Computed values

B2 MnPd [Pm-3m] by DFT (r2SCAN) (remark: not the ground state; without LO-TO splitting) => ω_max(Γ) 204 cm-1
TaH [Cccm] by DFT (PBEsol) => e-ph coupling constant 0.301, mean free path of electrons at 300 K 15.00 nm
Cs₂Y₂CaMgSe₆ [Amm2] by PET-MAD-S 1.6 (machine-learned potential) => lowest zone-centre optic mode frequency (negative when imaginary) 28.12 cm-1
cubic CaGeO₃ perovskite by rigid-ion Morse (force field) => lowest zone-centre optic mode frequency (negative when imaginary) 179.5 cm-1
Si₃GeO₈ [P1] by DD-r2SCANH => calculated band gap 9.9 eV
cubic perovskite PbMoO3 [Pm-3m] by DFT (PBEsol) => mean atomic volume 13 A^3/atom
HgZn₃S₂Se₂ [Pm], +3% [100] uniaxial strain by DFT (r2SCAN) => mean atomic volume 23 A^3/atom
Cs₂K₂Cu₃Ag [Pmm2] by PET-OMAD-S (machine-learned potential) => G_H 4.98 GPa, E_Hill 12.99 GPa, frequency of the highest optical mode at Γ in the computed cell 254.5 cm-1, E_mix (ref. Cs₄Cu₃Ag and K₄Cu₃Ag, both Pmm2) 13.72 meV/atom, polycrystalline Poisson's ratio ν (Hill average) 0.305, polycrystalline longitudinal sound velocity 2.162 km/s
CsK2BiF6 [R3], at 3 GPa by evGW@r2SCAN => calculated minimum vertical band gap 8.685 eV
Ga2Al2Sb3As [Pmm2] by DFT (PBEsol) => lowest zone-centre optic mode frequency (negative when imaginary) 48.55 cm-1
ZrTiSi2 [Amm2] by DFT (PBEsol) => D(E) averaged from about 0.2 eV below to about 0.2 eV above E_F 0.326 states/eV per atom, average band velocity magnitude at E_F 3.830 10⁵ m/s, G_H 93.79 GPa, E_Hill 233.2 GPa, isotropically averaged Drude plasma energy 3.217 eV, directionally averaged resistivity–mean free path product 23.36 10⁻¹⁶ Ω m²
In₄N₂PAs [I4̄], ε_biax = +3% in the (001) plane by optB88-vdW => calculated band gap 0.0 eV
ZnIn₂ZrN₄ [I4̄] by DFT (PBEsol) (remark: doubtful) => harmonic mean of the directional hole effective masses 1.696 m_e
BaSr₂SnN [P4/mmm] by hybrid DFT (HSE06) => lowest zone-centre optic mode frequency (negative when imaginary) 62.47 cm-1
Al₂SbAs [P4/mmm], +2.4% [110] uniaxial strain by PET-OMat-S (machine-learned potential) (remark: without LO-TO splitting) => ω_max(Γ) 263 cm-1
Mn₃Ga [Fm3̄m] by hybrid DFT (HSE06) => D(E) averaged from about 0.2 eV below to about 0.2 eV above E_F 0.317 states/eV per atom, spin polarisation of the electronic states near the Fermi level -9.25 %, maximum local spin moment 4.421 μB [experimental value: Mn3Ga (D0_22, I4/mmm): ordered moment 3.29 μB (for Mn, 2b site, total magnitude, tilted 21 deg from c-axis, neutron diffraction)]
HfRu₂In [Fm3̄m] by DFT-LDA => mean atomic volume 16 A^3/atom
SnFBr [C2/m], pressurized to 4 GPa by DFT-LDA (remark: without LO-TO splitting) => ω_max(Γ) 274 cm-1
alpha-SnS [Pnma], +2% biaxial strain parallel to (100), zero out-of-plane strain by PET-OMAD-S (machine-learned potential) (remark: doubtful: it relaxed to a cell whose proportions differ from the given one's by over 8%) => elastic strain energy 5.555 meV/atom, average in-plane stress (tensile positive) 1.772 GPa
V₃Mo₅ [P4/mmm], ε_biax = -0.5% in the (001) plane by DFT (PBEsol) => calculated band gap 0.0 eV
BaSnF₆ [R3̄m], lattice parameters set to BaIrF₆ values by hybrid DFT (HSE06) => calculated band gap 7.7 eV
Nb₃Ru [P4/mmm] by DFT (PBEsol) (remark: without LO-TO splitting) => ω_max(Γ) 244 cm-1
orthorhombic BaF₂ by DFT (r2SCAN) => G_H 21.17 GPa, E_Hill 57.02 GPa, polycrystalline Poisson's ratio ν (Hill average) 0.347, polycrystalline longitudinal sound velocity 4.066 km/s, speed of sound (shear waves, polycrystal) 1.970 km/s [experimental value: BaF2 (Fm-3m): shear modulus 25.5 GPa, Young's modulus 65 GPa, Poisson's ratio 0.309 (298 K, adiabatic, Hill average of single-crystal elastic constants, ultrasonic); BaF2 (fluorite, Fm-3m): longitudinal speed of sound 4.342 km/s (298 K, Hill average, pulse superposition), transverse speed of sound 2.284 km/s (298 K, Hill average, pulse superposition)]
LN-type ZnSnO₃, +0.75% [0001] uniaxial strain by DFT (PBEsol) (remark: doubtful) => static k value 17